DFT results

With r2SCAN, we obtain for the recoil ejection of SiF3 from the surface of H-covered Si(111) (one H on each first-layer Si) after incorporating 5.2 HF units per nm² of surface (outward momentum normal to the surface imparted to the entire SiF3 moiety, attached via 1 Si–Si bond with its Si lying 1.13 Å beneath the topmost atom, 1.15 nm² simulation cell, 0 K) (remark: this method missed its lab check on differences between elements' cohesive energies) a frozen-atom removal energy (to take neutral SiF3 far away with every atom frozen) of 3.37 eV. Calculations on a 3-layer stack of InSe in AbbA CaaC AbbA stacking (planes listed from the bottom, A/B/C for anions, vertical displacement field given as D/ε0, positive values point upward, atomic coordinates frozen) with HSE06 on r2SCAN+rVV10 geometries (remark: not checked against measurements) yield a calculated band gap at -2 V/nm of 1.489 eV, a calculated band gap at 0 V/nm of 1.632 eV and a calculated band gap at 2 V/nm of 1.489 eV.